Computed values

Al(N(CH3)3) dissociation to Al + N(CH3)3 (all species adsorbed on Ni(111)) by optB88-vdW//rev-vdW-DF2 (remark: the same calculation in rev-vdW-DF2 missed its lab check) → activation barrier from the adsorbed reactant 0.91 eV
the gas-phase dissociative ionization e⁻ + Se(SiH3)2 → Se(SiH3)⁺ + SiH3 + 2 e⁻ by B2GP-PLYP-D3(BJ)//ωB97X-D3(BJ) (remark: not checked against measurements) → thermochemical threshold energy at 0 K 12.30 eV
clean Si0.5Ge0.5(001)-2×1, band of the rock of AsH2 bonded to Si (one mode per cell) at the reacting site after the step AsH3(g) → AsH2* + H* (at the two atoms of one dimer (bare Si and bare Si)), lateral cell size 2.5 nm² by PBEsol (remark: the product may have lower forms) → harmonic wavenumber 602 cm-1
gas-phase reaction SiF3(OPh) → SiF3 + OPh by PBE0-D3(BJ) → Si-O distance to the leaving ligand in the reactant 1.603 Å, total Wiberg-Mayer bond order to the leaving ligand 0.80, relaxed force constant of the bond that breaks 538 N/m, Bader charge on the leaving ligand in the reactant -0.80 e, electronic dissociation energy to unrelaxed fragments 469 kJ/mol
Al(Me-amd)Cl2 adsorbed on Al/Ir-terminated IrAl(110), Me-amd: N,N'-dimethylacetamidinate by detailed balance with unit sticking on r2SCAN+rVV10//rev-vdW-DF2 (remark: the same calculation in rev-vdW-DF2 missed its lab check on binding energies) → log10 of the desorption rate constant in s⁻¹ (200 °C) -3.4, log10 of the desorption rate constant in s⁻¹ (300 °C) 0.8, log10 of the desorption rate constant in s⁻¹ (400 °C) 3.8
amorphous multicomponent oxide with In, Ga and Zn cations in a mole ratio of 3:1:2, In atom (bonded to 6 O; 3.83 Å from the defect) at an O vacancy holding one H (charge -1; as H on metal; the missing O was bonded to 4 In; nearest metals In at 1.9 Å, In at 2.0 Å, In at 2.3 Å, In at 2.3 Å and Ga at 3.5 Å) by r²SCAN (remark: not checked against measurements; a learned potential made the glass; metals trap two of the electrons, and in HSE06 such forms are almost never as stable as charge +1; without the cell's charged background, about 0.2 eV higher per unit of positive charge; with the core hole its sign may differ) → initial-state In 1s binding-energy shift (relative to its element's mean in the defect-free film) -0.42 eV, initial-state In 1s binding-energy shift (relative to the same atom without the defect) -0.06 eV
wurtzite-type GaN with magnesium substituted on 12.5% and titanium on 12.5% of the cation sites, stress-free, single Ga36Mg6Ti6N48 special quasirandom structure, collective polarization reversal through the hexagonal-BN-like intermediate by r²SCAN (remark: not checked against measurements) → switching barrier 302.2 meV per formula unit, energy of the reversed state relative to the start, with the dopants left in place -0.3 meV per formula unit, spontaneous polarization (half the charge switched along c) 128.6 μC/cm²
hydroxylated tetragonal SrTiO3(001), SrO-ended, with 3.3 OH that bridge two Sr and 3.3 lattice OH per nm², etch step *Sr + *OH + HF(g) + H2O(g) → *Sr-F + H2O(g) + H2O(g) (HF turning OH into H2O, with H2O as the proton's relay, with its F going to Sr), lateral cell area of 1.21 nm² by r2SCAN+rVV10 (remark: the surface is metastable, as it has a lower form) → zero-point correction to the co-adsorption energy of both molecules before reaction 0.17 eV, zero-point correction to the reaction energy (from the separated reactants to the separated products) 0.04 eV
gas-phase dissociative electron attachment e⁻ + AsH(iPr) → AsH⁻ + iPr by CCSD(T)//ωB97X-D3(BJ) (remark: not checked against measurements) → thermochemical threshold energy at 0 K 1.24 eV
bcc Mo(211) under a thin melt-quenched Si3N4 layer, layer of 48 atoms per nm², mean of 2 samples, 146 Å² surface cell by r²SCAN (remark: a learned potential made the layer) → mean Mo-N bond length between added atoms and the substrate 2.15 Å, mean Mo-Si bond length between added atoms and the substrate 2.77 Å
wurtzite-type GaN with calcium substituted on 8.33% and silicon on 8.33% of the cation sites, (0001)-oriented film at +2% biaxial strain, single Ga40Ca4Si4N48 special quasirandom structure by LDA (remark: not checked against measurements) → electromechanical coupling kt² 4.2 %
amorphous multicomponent oxide with In, Ga and Zn cations in a mole ratio of 2:3:1, Zn atom (bonded to 4 O at 1.92 to 2.24 Å), non-defective cell, melt-quench realization 2 by LAK on r2SCAN geometries (remark: such values missed their lab check; a learned potential made the glass) → quadrupole coupling C_Q of ⁶⁷Zn 29.7 MHz